| Formula | Symmetry | System | Functional | Remark | Ionization potential [eV] |
|---|---|---|---|---|---|
| Ga5NP3As | Imm2, orthorhombic | (1 0 0)-oriented surface, 3.8 Å slab | r2SCAN+D4 | - | 5.2 |
| Sb4S5Se | Cm | sheet, 2 layers | HSE06@PBE | doubtful | 5.4 |
| Pb3Se2Te | Immm, orthorhombic | (0 0 1)-oriented surface, 13.2 Å slab | DFT (LDA) | - | 4.9 |
| diamond cubic Si | Fd-3m, cubic | (1 1 0)-oriented surface, 3.9 Å thick hydrogen-passivated film | HSE06@PBE | - | 5.5 |
| ordered Sb2S1.5Te1.5 | C2/m, monoclinic | (0 1 0)-oriented surface, 6.1 Å slab | DFT-PBEsol | - | 4.5 |
| diamond-cubic Ge | Fd-3m | (001) surface, 18.7 Å film, hydrogen-capped | DFT-HSE06 | - | 4.8 |
| ordered Cd0.5Hg0.5Te | R3m, rhombohedral | (11-20)-oriented surface, 7.1 Å slab | DFT-PBE | - | 5.1 |
| In2SeS | Pmn21 | (100) surface, 6.1 Å film | DFT (LDA) | - | 5.6 |
| AlLaO3 | I4/mcm, tetragonal | (1 0 0)-oriented surface, 8.1 Å slab | DFT (LDA) | - | 6.5 |
| LiCl | - | (110) film, about 7 Å thick, with Cu for the outermost Li | DFT-PBEsol | - | 5.4 |
| SnGeSi | C2/m, monoclinic | (0 0 1)-oriented surface, 16.0 Å thick hydrogen-passivated film | DFT-PBEsol | - | 4.5 |
| BiSbS3 | Cm, monoclinic | 2D form, 1L | HSE06@PBE | doubtful | 6.7 |
| InTi2N3 | P-3m1, trigonal | (10-10)-oriented surface, 5.3 Å slab | DFT-PBEsol | - | 5.6 |
| AlLiO2 | P4_12_12, tetragonal | (0 0 1)-oriented surface, 7.8 Å slab | DFT-PBE | - | 6.3 |
| InSbTe3 | - | 2D form | DFT-PBE | - | 5.0 |
| ordered InAs0.5P0.5 | P3m1, trigonal | (11-20)-oriented surface, 4.2 Å slab | BLYP | - | 5.2 |
| PbSe | - | slab model of the (110) surface, ~9 Å thick, outermost Pb replaced by Ge | DFT-PBEsol | - | 5.2 |
| Ge3SSeTe | Cm | (010) surface, 6.0 Å film | DFT-PBE | - | 5.0 |
| WSSe | P-3m1 | sheet, 1 layer | DFT-HSE06 | doubtful | 5.5 |
| Sn2GeSeTe2 | P2_1/m, monoclinic | (0 1 0)-oriented surface, 4.3 Å slab | DFT-PBE | - | 4.7 |
| Si2N2O | Cmc2_1, orthorhombic | (0 1 0)-oriented surface, 8.2 Å slab | RPBE | - | 6.4 |
| Ta2MgO6 | P4_2/mnm, tetragonal | (0 0 1)-oriented surface, 13.8 Å slab | PBE0@PBE | - | 9.1 |
| ordered Mg0.5Zn0.5O | - | slab model of the (110) surface, ~8 Å slab cut parallel to {100} of the cubic parent structure, with Ge occupying the outermost Zn sites | PBE0@PBE | - | 5.5 |
| BiSbSTe2 | - | 2D form | SCAN | - | 5.2 |